[hybrid DFT (HSE06)] TaW5 (No. 12), neutral W on the Ta site, 36-atom host supercell: density of states within about 0.4 eV of the Fermi energy = 0.319 states/eV per atom
[rev-vdW-DF2] ε-TaN (No. 189), Li incorporated on the Ta sublattice (6-fold site), on 1 of 18 sublattice sites: density of states within about 0.4 eV of the Fermi energy = 0.171 states/eV per atom
[hybrid DFT (HSE06)] CaLaAuCu (F-43m), neutral Au-on-La antisite, 32-atom cell: density of states within about 0.4 eV of the Fermi energy = 0.557 states/eV per atom
[DFT (r2SCAN)] V5Al2C3 (R-3m), neutral V vacancy (site 3 of 3), 40-atom cell: density of states within about 0.4 eV of the Fermi energy = 0.452 states/eV per atom
[DFT (PBEsol)] YAuSi (No. 157): density of states within about 0.4 eV of the Fermi energy = 0.236 states/eV per atom
[DFT (PBEsol)] CaCu2In (No. 51), neutral O interstitial, 32-atom host supercell: density of states within about 0.4 eV of the Fermi energy = 0.389 states/eV per atom
[DFT (LDA)] Ag2ZnCoTeO6 (No. 5): density of states within about 0.4 eV of the Fermi energy = 0.377 states/eV per atom, spin polarisation near the Fermi level = -86.19 %, largest on-site spin moment = 2.488 Bohr magnetons
[hybrid DFT (HSE06)] Co6Ge2Si (No. 189) (remark: doubtful: the cell isn't fully relaxed): density of states within about 0.4 eV of the Fermi energy = 0.378 states/eV per atom, spin polarisation near the Fermi level = -18.04 %, largest on-site spin moment = 1.849 Bohr magnetons
[DFT (PBEsol)] RuPd5GeSi2 (Amm2), neutral Pd vacancy (site 1 of 3), 36-atom cell: density of states within about 0.4 eV of the Fermi energy = 0.468 states/eV per atom
[vdW-DF3-opt2] MgGa8 (No. 139): density of states within about 0.4 eV of the Fermi energy = 0.405 states/eV per atom
[DFT (PBEsol)] TaNi3 (No. 223), Fe incorporated on the Ni sublattice, on 1 of 24 sublattice sites: density of states within about 0.4 eV of the Fermi energy = 0.862 states/eV per atom, spin polarisation near the Fermi level = -8.36 %, net spin magnetic moment per cell = 3.213 Bohr magnetons, largest on-site spin moment = 2.211 Bohr magnetons
[DFT (r2SCAN)] HfTa2MoC4 (No. 119), neutral vacant Hf site, 32-atom host supercell: density of states within about 0.4 eV of the Fermi energy = 0.239 states/eV per atom
[r²SCAN+rVV10] Mo3ReS4Se4 (Pmm2): density of states within about 0.4 eV of the Fermi energy = 0.224 states/eV per atom
[DFT (r2SCAN)] Zr3Co8Ni (No. 8), neutral vacant Co site (site 2 of 4), 36-atom host supercell: density of states within about 0.4 eV of the Fermi energy = 0.991 states/eV per atom, spin polarisation near the Fermi level = -47.60 %, net spin magnetic moment per cell = 28.89 Bohr magnetons, largest on-site spin moment = 1.754 Bohr magnetons
[DFT (PBEsol)] SnSiGe2C (No. 8): density of states within about 0.4 eV of the Fermi energy = 0.150 states/eV per atom, ΔE_mix vs. Cm SnSi3C and Cm SnGe3C = 49.67 meV per atom
[HSEsol] RhPd7 (No. 225): density of states within about 0.4 eV of the Fermi energy = 1.163 states/eV per atom
[DFT (PBEsol)] GdCu2O4 (No. 88), neutral H interstitial, 28-atom host supercell: density of states within about 0.4 eV of the Fermi energy = 0.377 states/eV per atom, spin polarisation near the Fermi level = 10.23 %, net spin magnetic moment per cell = 30.91 Bohr magnetons, largest on-site spin moment = 6.888 Bohr magnetons
[DFT (PBEsol)] Ta8W (No. 139), neutral W on the Ta site (14-fold site), 27-atom host supercell: density of states within about 0.4 eV of the Fermi energy = 1.144 states/eV per atom
[hybrid DFT (HSE06)] Pd6ZnIn5 (No. 12): density of states within about 0.4 eV of the Fermi energy = 0.281 states/eV per atom
[DFT (r2SCAN)] Pd2Au3In (Fddd), neutral Au interstitial, 36-atom cell: density of states within about 0.4 eV of the Fermi energy = 0.323 states/eV per atom
[DFT (LDA)] Sr2PdSn3 (Fmmm): density of states within about 0.4 eV of the Fermi energy = 0.435 states/eV per atom
[rMS-RPBEl] Y2Pd6B (No. 123), neutral vacant Pd site (13-fold site), 36-atom host supercell: density of states within about 0.4 eV of the Fermi energy = 0.350 states/eV per atom
[r²SCAN-L] ordered BaAl2Si1.5Ge0.5 (No. 21), Sb incorporated on the Si sublattice (5-fold site), on 1 of 9 sublattice sites: density of states within about 0.4 eV of the Fermi energy = 0.357 states/eV per atom
[r²SCAN+D3(BJ)-ATM] VPd3 (No. 194): density of states within about 0.4 eV of the Fermi energy = 0.772 states/eV per atom, spin polarisation near the Fermi level = 54.91 %, largest on-site spin moment = 1.417 Bohr magnetons
[DFT (r2SCAN)] Pt2CuAl (No. 123), neutral He interstitial, 32-atom host supercell: density of states within about 0.4 eV of the Fermi energy = 0.212 states/eV per atom
[MS-B86bl] B6C (No. 166) (remark: doubtful: the average over energy may be far from the value at the Fermi level itself, and can even change the other way): density of states within about 0.4 eV of the Fermi energy = 0.145 states/eV per atom
[DFT (r2SCAN)] Pt3Cu8 (No. 12), Fe incorporated on the Pt sublattice (next to 11 Cu and 1 Pt), on 1 of 9 sublattice sites: density of states within about 0.4 eV of the Fermi energy = 0.366 states/eV per atom, spin polarisation near the Fermi level = -15.49 %, net spin magnetic moment per cell = 3.341 Bohr magnetons, largest on-site spin moment = 3.182 Bohr magnetons
[hybrid DFT (HSE06)] ordered Hf0.5Zr1.5AlC (No. 156), neutral vacant Al site (next to 6 Al and 6 Zr), 32-atom host supercell: density of states within about 0.4 eV of the Fermi energy = 0.320 states/eV per atom
[AM05] Mg6Ag2Ga (No. 164) (remark: doubtful): density of states within about 0.4 eV of the Fermi energy = 0.290 states/eV per atom
[MGGAC] Zr3NbO (No. 221): density of states within about 0.4 eV of the Fermi energy = 0.699 states/eV per atom
[MS-B86bl] Nb2Mo2C3 (No. 12): density of states within about 0.4 eV of the Fermi energy = 0.409 states/eV per atom
[DFT (PBEsol)] CaRhGe3 (No. 107), Mg incorporated on the Ca sublattice, on 1 of 5 sublattice sites: density of states within about 0.4 eV of the Fermi energy = 0.374 states/eV per atom